Compound	Theory	Remark	S–V pair migration energy along [1-10] (Rh sites) [eV]	S–V pair migration energy along [22-1] (Rh sites) [eV]	Migration energy of the S interstitial or interstitialcy along [1-10] [eV]	Migration energy of the S interstitial or interstitialcy along [22-1] [eV]
S migration along the Σ9 (114)[1-10] symmetrical tilt grain boundary in fcc Rh	RPBE	the same calculation in r2SCAN missed its lab check	0.88	1.30	0.89	2.27